We ran PBE0-D3(BJ)/SMD//B3LYP-D4 with no outer waters on the aqueous conversion of [Zr(NH2O)(OH)(H2O)5]²⁺ (distorted dodecahedral, singlet, ligand bound by 1 O on N and 1 amine N) to [Zr(NH2O)(OH)(H2O)4]²⁺ (pentagonal bipyramidal, singlet, ligand bound by 1 O on N and 1 amine N) (balanced by liquid water; ligand, in any protonation state: hydroxylamine) (remark: not checked against measurements) and found that its standard Gibbs free energy change at 25 °C is -11.1 kJ/mol.

We ran LC-ωPBE-D3(BJ)/SMD//B3LYP-D4 with no outer waters on the aqueous conversion of [Cu(H2PO4)(H2O)3] (roughly tetrahedral, singlet, ligand bound by 1 phosphoryl O, protonated at phosphoryl O ×2) to [Cu(H2PO4)(H2O)2] (T-shaped, singlet, ligand bound by 1 phosphoryl O, protonated at phosphoryl O ×2) (balanced by liquid water; ligand, in any protonation state: phosphate) (remark: not checked against measurements) and found that its standard Gibbs free energy change at 25 °C is -16.6 kJ/mol.

We ran ωB97M-V/SMD//B3LYP-D4 with no outer waters on the aqueous conversion of [WO(O2)2(OH)(H2O)]⁻ (distorted pentagonal bipyramidal, singlet, ligand bound by 4 O) to [WO(O2)2(OH)]⁻ (pentagonal pyramidal, singlet, ligand bound by 4 O) (balanced by liquid water; ligand, in any protonation state: peroxide) (remark: not checked against measurements) and found that its standard Gibbs free energy change at 25 °C is 1.4 kJ/mol.

When the aqueous conversion of [Sn(C5H7O2)(H2O)2]⁺ (distorted seesaw, singlet, ligand bound by 2 carbonyl O) to [Sn(C5H7O2)(H2O)3]⁺ (square pyramidal, singlet, ligand bound by 2 carbonyl O) (balanced by liquid water; ligand, in any protonation state: acetylacetonate) is calculated with r²SCAN-D4/SMD//B3LYP-D4 with no outer waters (remark: not checked against measurements), the standard Gibbs free energy change at 25 °C is 13.8 kJ/mol.

We ran ωB97M-V/SMD//B3LYP-D4 with no outer waters on the aqueous conversion of [Ti(H3SiO4)(OH)5]²⁻ (octahedral, singlet, ligand bound by 1 O, protonated at O ×3) to [TiO(H2SiO4)(OH)2]²⁻ (tetrahedral, singlet, ligand bound by 1 O, protonated at O ×2) (balanced by liquid water; ligand, in any protonation state: silicate) (remark: not checked against measurements) and found that its standard Gibbs free energy change at 25 °C is -9.0 kJ/mol.

We ran r²SCAN-D4/SMD//B3LYP-D4 with no outer waters on the conversion of singlet distorted octahedral [Ce(OH)4(H2O)2] to singlet trigonal bipyramidal [Ce(OH)4(H2O)] in aqueous solution (equation balanced using liquid H2O) (remark: not checked against measurements) and found that its standard Gibbs free energy change at 25 °C is 10.3 kJ/mol.

When the aqueous conversion of [Hf(C2H2O3)(OH)2(H2O)3] (pentagonal bipyramidal, singlet, ligand bound by 1 alcohol O and 1 carboxyl O) to [Hf(C2H3O3)(OH)3(H2O)] (octahedral, singlet, ligand bound by 1 alcohol OH and 1 carboxyl O, protonated at coordinated alcohol O) (balanced by liquid water; ligand, in any protonation state: glycolate) is calculated with ωB97M-V/SMD//B3LYP-D4 with no outer waters (remark: not checked against measurements), the standard Gibbs free energy change at 25 °C is -12.7 kJ/mol.

When the aqueous conversion of [Sn(HPO4)(OH)4(H2O)]²⁻ (octahedral, singlet, ligand bound by 1 phosphoryl O, protonated at phosphoryl O) to [Sn(H2PO4)(OH)5]²⁻ (octahedral, singlet, ligand bound by 1 phosphoryl O, protonated at phosphoryl O ×2) (balanced by liquid water; ligand, in any protonation state: phosphate) is calculated with PBE0-D3(BJ)/SMD//B3LYP-D4 with no outer waters (remark: not checked against measurements), the standard Gibbs free energy change at 25 °C is 0.5 kJ/mol.

We ran LC-ωPBE-D3(BJ)/SMD//B3LYP-D4 with no outer waters on the aqueous conversion of [Ca(H2O)9]²⁺ (tricapped trigonal prismatic, singlet) to [Ca(H2O)7]²⁺ (pentagonal bipyramidal, singlet) (equation balanced using liquid H2O) (remark: not checked against measurements) and found that its standard Gibbs free energy change at 25 °C is -25.9 kJ/mol.

We ran PBE0-D3(BJ)/SMD//B3LYP-D4 with no outer waters on the aqueous conversion of [Ti(C2O4)(OH)3(H2O)]⁻ (distorted octahedral, singlet, ligand bound by 2 carboxyl O) to [Ti(C2O4)(OH)3]⁻ (trigonal bipyramidal, singlet, ligand bound by 2 carboxyl O) (balanced by liquid water; ligand, in any protonation state: oxalate) (remark: not checked against measurements) and found that its standard Gibbs free energy change at 25 °C is -0.7 kJ/mol.

When the aqueous conversion of [Co(H3SiO4)2(H2O)4] (octahedral, quartet, ligand bound by 2 O, protonated at O ×6) to [Co(H3SiO4)2(H2O)3] (trigonal bipyramidal, quartet, ligand bound by 2 O, protonated at O ×6) (balanced by liquid water; ligand, in any protonation state: silicate) is calculated with LC-ωPBE-D3(BJ)/SMD//B3LYP-D4 with no outer waters (remark: not checked against measurements), the standard Gibbs free energy change at 25 °C is -3.5 kJ/mol.

When the aqueous conversion of [La(NO3)(H2O)7]²⁺ (square antiprismatic, singlet, ligand bound by 1 O) to [La(NO3)(H2O)7]²⁺ (capped square antiprismatic, singlet, ligand bound by 2 O) (ligand, in any protonation state: nitrate) is calculated with PBE0-D3(BJ)/SMD//B3LYP-D4 with no outer waters (remark: not checked against measurements), the standard Gibbs free energy change at 25 °C is -6.3 kJ/mol.